{"compound": "SrMg2Rh2", "space_group": "No. 139", "method": "SevenNet-0 (machine-learned potential)", "formation energy from the elements [eV atom⁻¹]": -0.30}
{"compound": "Zn4SnPbGe2As8", "space_group": "No. 5", "method": "PBEsol+D3", "ΔH_mix relative to Zn2SnGeAs4 (I-4) and Zn2PbGeAs4 (I-4) [meV/atom]": 0.703}
{"compound": "T′-lanthanum cuprate", "system": "lanthanum-site tungsten (WLa), 1 of 10 replaced", "method": "PBEsol", "electronic DOS in a window of about ±0.4 eV centered on the Fermi energy [states/eV per atom]": 0.217}
{"compound": "Nb5W4Al", "space_group": "No. 123", "system": "neutral tungsten monovacancy (VW) (14-fold site), 40-site supercell, all Δμ = 0 relative to the elemental phases", "method": "optPBE-vdW", "remark": "doubtful: it includes the strain energy of another functional's geometry", "formation energy [eV]": 2.60}
{"compound": "AsOF", "space_group": "No. 33", "system": "neutral fluorine monovacancy (VF), 24 atoms per supercell", "method": "HSE06+D3(BJ)", "remark": "doubtful", "computed largest energy gap near the Fermi level [eV]": 2.435}
{"compound": "Pb2SnS3", "space_group": "No. 44", "system": "(010) surface, t_film = 8.8 Å", "method": "HSE06", "computed direct gap Eg,dir [eV]": 0.815}
{"compound": "RbKPtTe2", "space_group": "No. 44", "method": "SevenNet-l3i5+D3(BJ) (machine-learned potential)", "frequency of the lowest Γ-point optical mode (negative values denote imaginary frequencies) [cm^-1]": 27.73}
{"compound": "Rb4CuAu3O8", "space_group": "No. 8", "method": "MACE-MPA-0 (machine-learned potential)", "mean atomic volume [Å^3/atom]": 22.5}